Computed values

WC gives the (110) surface of AuCu2 (I4/mmm) (6.5 Å film) a DOS within ~0.2 eV of E_F of 0.260 states/eV per atom.

r2SCAN+SOC predicts that the (0001) surface of trigonal Mg6RhAg2 (P-3m1) (8.7 Å film) (remark: doubtful) has a DOS within ~0.2 eV of E_F of 0.472 states/eV per atom.

GGA-PBEsol predicts that tetragonal Mg4La3 (I4/mmm) has a DOS within ~0.2 eV of E_F of 0.997 states/eV per atom.

r2SCAN+rVV10 predicts that the (10-11) surface of rhombohedral Ca4Au2Ge (R-3m) (8.6 Å film) has a DOS within ~0.2 eV of E_F of 0.348 states/eV per atom.

r²SCAN gives the (110) surface of Ti2NbSn (Ama2) (8.5 Å film) a DOS within ~0.2 eV of E_F of 1.215 states/eV per atom.

HSE predicts that the (10-10) surface of rhombohedral ScHfP2 (R-3m) (10.6 Å film) has a DOS within ~0.2 eV of E_F of 0.364 states/eV per atom.

GGA-PBEsol predicts that the (100) surface of tetragonal SrMgZnGa2 (I-4m2) (6.5 Å film) has a DOS within ~0.2 eV of E_F of 0.640 states/eV per atom.

r2SCAN+rVV10 predicts that a nanosheet of monoclinic SnMoS3Se (C2/m) (2 layers) has a DOS within ~0.2 eV of E_F of 0.335 states/eV per atom.

r²SCAN gives the (001) surface of monoclinic RuCoSi2 (P2_1) (9.2 Å film) a DOS within ~0.2 eV of E_F of 0.396 states/eV per atom, a degree of spin polarisation around E_F of 9.06 % and a largest local magnetic moment (spin contribution) of 0.611 Bohr magnetons.

r2SCAN+SOC predicts that SrMgZnGe2 (I-4m2) has a DOS within ~0.2 eV of E_F of 0.254 states/eV per atom.

HSE predicts that cubic Ir2Si (Fm-3m) has a DOS within ~0.2 eV of E_F of 0.597 states/eV per atom and an avg. Fermi velocity v_F of 8.200 10⁵ m/s.

GGA-PBEsol gives monoclinic NiAgCu2Al6 (Cm) a DOS within ~0.2 eV of E_F of 0.259 states/eV per atom.

GGA-PBEsol predicts that the (100) surface of tetragonal Hf2WGa2 (P4/mbm) (6.9 Å film) has a DOS within ~0.2 eV of E_F of 0.817 states/eV per atom.

LDA gives a (100) surface slab of Y8Ti (about 10 Å thick ({110} on the underlying cubic axes)) a DOS within ~0.2 eV of E_F of 1.734 states/eV per atom.

r²SCAN predicts that the (100) surface of tetragonal YPd7Si2 (I4/mmm) (6.0 Å film) has a DOS within ~0.2 eV of E_F of 0.370 states/eV per atom.

GGA-PBEsol gives the (11-20) surface of hexagonal Ta4C2SbAs (P-6m2) (6.6 Å film) a DOS within ~0.2 eV of E_F of 0.602 states/eV per atom.

r2SCAN+SOC gives the (110) surface of cubic RhZn (Pm-3m) (14.7 Å film) (remark: doubtful: the k-mesh, or the interpolation on it, may be too coarse) a DOS within ~0.2 eV of E_F of 0.668 states/eV per atom.

BLYP predicts that the (001) surface of orthorhombic V2MoGe6 (C222) (19.7 Å film) has a DOS within ~0.2 eV of E_F of 0.623 states/eV per atom, a degree of spin polarisation around E_F of -0.14 % and a largest local magnetic moment (spin contribution) of 1.454 Bohr magnetons.

vdW-DF2 predicts that the (110) surface of MoNiP (Pnma) (9.2 Å film) has a DOS within ~0.2 eV of E_F of 0.782 states/eV per atom.

r2SCAN+rVV10 gives the (11-20) surface of trigonal CrMoCN (P3m1) (8.3 Å film) a DOS within ~0.2 eV of E_F of 0.487 states/eV per atom.

HISS predicts that a (11-20) surface slab of LaAuGe (about 9 Å thick (on the ordered crystal's own axes)) has a DOS within ~0.2 eV of E_F of 0.438 states/eV per atom.

r2SCAN+SOC gives tetragonal FePt2Au (P4/mmm) a DOS within ~0.2 eV of E_F of 0.616 states/eV per atom, a largest local magnetic moment (spin contribution) of 3.275 Bohr magnetons and a maximum absolute m_orb over all atomic sites of 0.058 Bohr magnetons.

HSE gives the (10-10) surface of Mn3Cu4Ge2 (P-62m) (6.0 Å film) a DOS within ~0.2 eV of E_F of 0.325 states/eV per atom, a degree of spin polarisation around E_F of -23.59 % and a largest local magnetic moment (spin contribution) of 4.303 Bohr magnetons.

optB88-vdW predicts that the (101) surface of tetragonal TaMoN (P4/nmm) (8.6 Å film) has a DOS within ~0.2 eV of E_F of 0.552 states/eV per atom.

LDA (VWN) predicts that a (001) surface slab of AuAg4 (about 10 Å thick ({100} on the underlying cubic axes)) has a DOS within ~0.2 eV of E_F of 0.255 states/eV per atom.

r2SCAN+D3(BJ)+SOC predicts that the (010) surface of orthorhombic Mg2Y2Cu (Ibam) (13.5 Å film) has a DOS within ~0.2 eV of E_F of 0.898 states/eV per atom.

GGA-PBEsol predicts that the (11-20) surface of hexagonal YbHgSn (P6_3mc) (4.8 Å film) (remark: doubtful: the cells may differ in a second way, such as a distortion that only some of them made, so their differences needn't come from the stated change) has a DOS within ~0.2 eV of E_F of 1.761 states/eV per atom.

r2SCAN+SOC predicts that the (0001) surface of Au3AgSn3 (R-3) (11.5 Å film) (remark: doubtful) has a DOS within ~0.2 eV of E_F of 0.346 states/eV per atom.

LDA gives Fe2Co3 (R-3m) a DOS within ~0.2 eV of E_F of 0.964 states/eV per atom, a degree of spin polarisation around E_F of -57.43 %, a largest local magnetic moment (spin contribution) of 2.539 Bohr magnetons, an E_MAE (easy axis > 0) of 0.003 meV/atom, a MCA energy density (+ easy axis, − easy plane) of 0.049 MJ/m³ and an orbital contribution to the magnetic moment of the most magnetic element of 0.053 Bohr magnetons.

r2SCAN+D3(BJ) gives a nanosheet of orthorhombic TaNiTe2 (Pmna) (2 layers) a DOS within ~0.2 eV of E_F of 0.462 states/eV per atom.

r2SCAN+rVV10 gives the (010) surface of monoclinic Ni3CuSn3 (Cm) (4.0 Å film) a DOS within ~0.2 eV of E_F of 0.855 states/eV per atom.

GAM predicts that a (11-20) surface slab of RbPdF6 (about 8 Å thick (on the ordered crystal's own axes), with Cl for the outermost F) (remark: doubtful: the average over energy may be far from the value at the Fermi level itself, and can even change the other way) has a DOS within ~0.2 eV of E_F of 0.702 states/eV per atom.